First-principles data

When KLaGe<sub>2</sub>O<sub>6</sub> [Imm2] is calculated with LC-ωPBE (remark: doubtful; without LO-TO splitting), the highest Γ-point phonon frequency is 868 cm^-1.
We ran DSH on NiPtAg<sub>2</sub>O<sub>4</sub> [P2/m] (+3% uniaxial deformation along [010], cell otherwise fixed) (remark: doubtful: the k-points may have missed a band edge, or a crossing of bands) and found that its calculated band gap E<sub>g</sub> is 2.07 eV.